an adlayer of NiCp on Si-terminated NiSi2(111) (simulation cell of 1.54 nm² in the surface plane) was studied in rev-vdW-DF2 (remark: the surface itself rearranges; at best metastable in rev-vdW-DF2), where its Φ at 5.2 adsorbates per nm² equals 4.60 eV and its average Bader charge per adsorbate at a coverage of 5.2 nm⁻² equals -0.42 e.
the (110) twin interface in monoclinic HfO2 was studied in HSE (remark: from thin grains and few k-points, so it can be tenths of an eV off; a lower structure may exist), where its computed bandgap equals 5.87 eV, its E_HOMO − E_VBM,bulk equals 0.05 eV and its lowest unoccupied level minus the bulk CBM equals 0.20 eV.
Within optB88-vdW//rev-vdW-DF2, AlH3Cl* → AlH2Cl* + H* on W(110) (remark: the same calculation in rev-vdW-DF2 missed its lab check) is found to have a transition-state energy relative to the adsorbed reactant of 0.06 eV.
a near-interface N dangling bond with three Ga back bonds for SiO2 on polar-oriented Al0.25Ga0.75N (1.0 Å into the Al0.25Ga0.75N from interface 2, the N face, (000-1), of Al0.25Ga0.75N against SiO2, total charge +1, reaction: N-H + H on an anion → bare N + H2) was studied in r²SCAN (remark: one path at one site in one model; not checked against measurements), where its ΔE of the initial state vs. lone neutral DB, free H2 and one hole at E_VBM(Al0.25Ga0.75N) equals -4.29 eV.